Simulation summary

RbCl3 [R-3m] by DFT-PBEsol -> elastic stiffness constant C11 11.04 GPa, elastic stiffness constant C12 8.43 GPa, elastic stiffness constant C13 8.13 GPa, elastic stiffness constant C33 15.19 GPa, elastic stiffness constant C44 -0.14 GPa